Calculated properties

- Fe3VO6 (C2): r2SCAN+U magnetization 0.21 T
- LaCoO3 (P-1): r2SCANh magnetization 0.41 T, energy change from FM to the most stable non-FM ordering 24 meV per magnetic atom; vs expt.: LaCoO3 (perovskite, pseudocubic): saturation moment per atom 0.7 μB (10 K, per Co, at 25 kOe in plane; epitaxial film, tensile-strained on SrTiO3/Si(100), SQUID magnetometry)
- TcNbBaNaO$_6$ (F-43m): r2SCAN magnetization 0.00 T